Simulation summary

compound; case; theory; remark; result
Si dangling bond (backed by two Si and one O) with added NH2 near the interface of HfO2/SiO2 on Si(001); distance from interface 1 0.6 Å, within Si, upper (001) face adjoining SiO₂; r2SCAN; "one site in one model; this method missed its lab check"; "N–H bond length in charge state 0 1.006 Å; harmonic N–H stretching wavenumber in charge state 0 3613 1/cm; N-H stretch wavenumber with anharmonic correction, charge 0 3465 1/cm; N-D stretch frequency in the harmonic approximation, charge state 0 2640 1/cm; N-D local vibrational mode (LVM) frequency with anharmonic correction, charge state 0 2560 1/cm"
near-interface N dangling-bond defect (N bonded to two Si) with additional H in Si₃N₄/Si(001); 0.6 angstroms inside the Si₃N₄ (amorphous) from interface 2; r2SCAN; "one site in one model; this method missed its lab check"; "N–H bond length in charge state 0 1.016 Å; harmonic N–H stretching wavenumber in charge state 0 3323 1/cm; N-H stretch wavenumber with anharmonic correction, charge 0 3080 1/cm; N-D stretch frequency in the harmonic approximation, charge state 0 2428 1/cm; N-D local vibrational mode (LVM) frequency with anharmonic correction, charge state 0 2299 1/cm"
a Si dangling bond (backed by one Ge, one O and one Si) with added NH2 near the interface of HfO2/SiO2 on Si0.75Ge0.25(001) strained to Si; 0.6 Å into the Si0.75Ge0.25 from interface 1, the upper (001) face of Si0.75Ge0.25 against SiO2; r2SCAN; "one site in one model; this method missed its lab check"; "N–H bond length in charge state 0 1.009 Å; harmonic N–H stretching wavenumber in charge state 0 3572 1/cm; N-H stretch wavenumber with anharmonic correction, charge 0 3424 1/cm; N-D stretch frequency in the harmonic approximation, charge state 0 2610 1/cm; N-D local vibrational mode (LVM) frequency with anharmonic correction, charge state 0 2530 1/cm"
gaseous HtBu-amd; name: N,N'-di-tert-butylacetamidine; ωB97X-D3(BJ); -; R_N–H 1.004 Å